Computed values

Hf8Pt (space group I4/mmm, #139) | SevenNet-l3i5 (machine-learned potential) | elastic constant C11: 109.4 GPa | elastic constant C12: 112.7 GPa | elastic constant C13: 109.8 GPa | elastic constant C33: 127.7 GPa | elastic constant C44: 29.90 GPa
SrCrMoO6 (space group Cm, #8) | MACE-MPA-0 (machine-learned potential) | lowest optical phonon at the zone centre (negative if imaginary): 84.84 cm⁻¹
CdMgSeTe (space group Pmn21) | WC | electron effective mass: 0.12 m_e
TiMnAu6 (space group C2/m, #12) | HSE06 | volume: 17.2 Å³/atom
Li2ZrBr6 (space group P-31m, #162) | RS-DDH | calculated band gap: 4.55 eV
GST124 (GeSb2Te4) (space group I-4m2, #119) | PET-OMAD-S (machine-learned potential) | volume: 30.6 Å³/atom
ScAgV2O7 (space group C2) | r2SCAN | volume: 13.7 Å³/atom
Sc2Pd6B (space group Fm-3m, #225) | HSE06 (remark: doubtful: it includes the strain energy of another functional's geometry) | formation energy: -0.97 eV/atom
In3Ga3P2As4 (space group P3m1, #156) | r2SCAN | formation energy: -0.39 eV/atom
Y2AuPt3 (space group P4mm, #99) | TM (remark: doubtful) | density of states within about 0.2 eV of the Fermi level: 0.417 states/eV per atom
CrFe2Si3 (space group Cmmm, #65) | PET-OMat-S (machine-learned potential) | formation energy: -0.22 eV/atom
Mn2Pd4InBi (space group R-3m, #166) | MACE-MPA-0 (machine-learned potential) | lowest optical phonon at the zone centre (negative if imaginary): 47.49 cm⁻¹
FeCo4Ni (space group P6/mmm, #191) | rVV10 | bulk modulus: 196 GPa
Sn3CuNi2 (space group R-3c) | SevenNet-l3i5 (machine-learned potential) (remark: without LO-TO splitting) | highest zone-center phonon: 238 cm-1
Ta3Mn8Zn (space group P3m1, #156) | PBEsol | density of states within about 0.4 eV of the Fermi level: 1.147 states/eV per atom | spin polarisation near the Fermi level: 1.19 % | largest spin moment on one atom: 0.540 μB
TaNbTe (space group P4mm, #99) | rVV10 (remark: without LO-TO splitting) | highest zone-center phonon: 222 cm-1